Computed values

r2SCAN+rVV10 predicts that one Kr atom on free-standing graphene with a ten-atom hole (two fused rings) whose 8 rim atoms each carry one H (in its physisorption well) has a total magnetic moment of 0.00 μ_B.

ωB97M-V without VV10//ωB97X-D3(BJ) gives gaseous FeF(CO)4 (name: tetracarbonylfluoroiron) a permanent dipole moment of 3.03 D.

LAK on r2SCAN geometries gives an In atom (neighbours O at 2.05, 2.07, 2.10, 2.28 and 2.48 Å; nearest metal Zn at 3.26 Å; 3.89 Å from the defect) at an O vacancy (charge +1; the missing O was bonded to 1 Ga and 3 Zn; nearest metals Zn at 1.8 Å, Zn at 1.9 Å, Zn at 2.6 Å, Ga at 3.0 Å and In at 3.4 Å) in InGaZnO4 (amorphous) (remark: a learned potential made the glass; this form is never the stable one in HSE06) a s contribution to the local spin moment in the PAW sphere of 0.001 electrons, a l = 1 projected spin population in the atom's PAW augmentation sphere of -0.001 electrons and a d component of the site-projected spin magnetisation (PAW sphere) of 0.000 electrons.

transition-state theory on HSE06-D3(BJ)//r2SCAN+rVV10 predicts that the reaction Cl* + H* → HCl(g) (recombinative desorption) at the two atoms of one dimer (Si-Cl and Si-H) on hydrogen-covered Si(001)-(2×1) surface, apart from the reaction site, with one antimony atom in the nearest equivalent top-layer site that has no bond to the reaction site (Sb site unoccupied by H, 2.36 nm² periodic cell) (remark: r2SCAN+rVV10 missed its lab check on barriers; the products lie above the transition state; the saddle may be that of another motion) has a log10 of the rate constant in s⁻¹ at 400 °C of -5.6, a log10 of the rate constant in s⁻¹ at 600 °C of -0.9, a log10 of the rate constant in s⁻¹ at 800 °C of 2.1 and a log10 of the rate constant in s⁻¹ at 1000 °C of 4.1.

rev-vdW-DF2 gives substitutional oxygen on the sulfur sublattice of an unsupported 2H-MoS2 monolayer at 2% tensile biaxial strain (remark: not checked against measurements) a zero-charge formation energy from gaseous O2 and α-S of -1.12 eV.

DFT-r2SCAN predicts that an added Ru atom in a-SiBCN (8% H) (q = +1, mean over supercells) (remark: the glass is a bond-switching model; charge or spin leaves the guest in some cells; an electronic state is unsure) has a Bader charge on the ruthenium (Ru) atom at the migration transition state of 0.25 e, a total magnetic moment at the transition state of migration of 1.7 μ_B, a d_min(Ru–X), X = any atom, migration saddle point of 2.07 Å and a transition-state strain energy of the glass matrix for migration of 1.95 eV.

DFT-r2SCAN predicts that a Ga atom (bonded to 4 O; 3.76 Å from the defect) at an O vacancy holding one H (charge -1; as H on metal; the missing O was bonded to 3 Ga; nearest metals In at 1.6 Å, Zn at 1.7 Å, In at 2.6 Å, Ga at 2.7 Å and Zn at 3.9 Å) in amorphous phase of In-Ga-Zn-O with 1:2:1 cation stoichiometry (remark: such values missed their lab check; a learned potential made the glass; metals trap two of the electrons, and in HSE06 such forms are almost never as stable as charge +1; the sign means little, as η is near 1) has a C_Q (e²qQ/h) of ⁷¹Ga of 17.5 MHz and an electric field gradient asymmetry parameter of 0.97.

DFT-HSE06 gives V_O near the a-SiO2/a-InGaZnO4 interface (site with 1 Ga, 1 In and 1 Zn neighbors in amorphous InGaZnO4, 3.1 Å away from interface 2) (remark: one site in one model; shallow levels aren't counted; a lower structure may be missing) a stable charge state at the VBM of amorphous InGaZnO4 of 2 e and a thermodynamically stable charge state for EF at the a-InGaZnO4 CBM of 0.00 e.

DFT-HSE06 predicts that Ca at an interstitial site (Ca_i) in Si-I (charge +1, spin 1/2, about C3v symmetry, nucleus: Si with 4 Si at 2.31 to 2.51 Å and 1 Ca at 2.55 Å, 2.55 Å from the atom with the most spin) (remark: probably depends on the cell's size; the isotropic part lacks core polarization) has a ²⁹Si Fermi contact term of -119 MHz and an anisotropic ²⁹Si hyperfine constant b (A∥ = a + 2b) of -2.47 MHz.

transition-state theory on optB88-vdW//r2SCAN+rVV10 predicts that the reaction Ru(tmm)(CO)3 → Ru(tmm)(CO)2* + CO* (Ru(tmm)(CO)3 = tricarbonyl(trimethylenemethane)ruthenium) at a full inhibitor layer of acetylacetone (enol) (bound by Hacac → C5H7O2* + ½ H2; 2.4 per nm²) on pristine Pt(111) (10 Pa gas pressure, 1.67 nm² cell) (remark: not checked against measurements; a higher saddle may lie on the way; from a constrained structure, not a true saddle; with estimated vibrations) has a decadic logarithm of the rate coefficient in s⁻¹ for reaction out of the adsorbed state at 250 °C of -16.1.

rev-vdW-DF2 gives SiF3CH3(ads) → CH3(ads) + SiF3(ads) on PtSi(011) with Si termination, axes b < a < c a TS C···Si distance (bond cleavage) of 2.08 Å, a ν‡ (magnitude of the imaginary frequency, fixed slab) of 223 cm-1, a Q_ads^TS (Bader, net) of -0.18 e and a ZPE correction to the forward barrier of -0.04 eV.

rev-vdW-DF2 gives subsurface B_i in RuAl(100) (Al termination) (1.4 B nm⁻², minimum-energy subsurface site no deeper than 2.15 Å) (remark: metastable, as a structure with a displaced host atom lies lower) a lowest of the three vibrational frequencies of B (host atoms fixed) of 402 cm-1, an intermediate frequency among the three frozen-host vibrational modes of the boron atom of 403 cm-1 and a highest of three vibrational eigenfrequencies with only the B atom free to move of 820 cm-1.